1. monoclinic Cs2K2Zn4Sb3P (Cm, monoclinic): HSE06 d_min(Cs–first shell) 3.827 angstrom, d_max from Cs to its first coordination shell 4.533 angstrom